TiTaAl₂ (Pmmm, no. 47); DFT-LDA; theoretical bandgap 0.00 eV
trigonal BaSi₂, -2.4% uniaxial strain along [11-20]; DFT (PBEsol); EPC constant λ 0.397; mean free path le of conduction electrons at room temperature 8.191 nm